First-principles data

## amorphous In-Ga-Zn oxide (In:Ga:Zn = 2:1:1), Zn atom (bonded to 4 O; 3.98 Å from the defect) at an O vacancy (charge 0; the missing O was bonded to 4 In; nearest metals In at 1.7 Å, In at 1.9 Å, In at 2.4 Å, In at 2.7 Å and In at 3.6 Å)
DFT-r2SCAN results
remark: such values missed their lab check; a learned potential made the glass
⁶⁷Zn C_Q: 19.2 MHz
asymmetry parameter of the nuclear quadrupole interaction: 0.64

## hcp Ru (P63/mmc), interstitial H, in the lowest form on its migration path
DFT-PBEsol results
remark: this method missed its lab check
relaxation volume: 2.2 Å³

## gas-phase dissociative ionization e⁻ + B(allyl)Me2 → BMe2⁺ + allyl + 2 e⁻
B2GP-PLYP-D3(BJ)//ωB97X-D3(BJ) results
remark: not checked against measurements
0 K thermochemical limit for the reaction: 9.67 eV

## amorphous oxide with a metal composition of In:Ga:Zn = 2:1:2, O atom (bonded to 2 In and 1 Zn; 3.19 Å from the defect) at interstitial H (charge -1; as a hydroxyl; nearest metals Zn at 2.6 Å, In at 2.7 Å, In at 2.7 Å, In at 2.8 Å and Zn at 3.0 Å)
HSE06 on r2SCAN geometries results
remark: such values missed their lab check; a learned potential made the glass; metals trap two of the electrons, and in HSE06 such forms are almost never as stable as charge +1; includes a lasting rearrangement of the glass; the sign means little, as η is near 1
NQCC C_Q for ¹⁷O: -5.55 MHz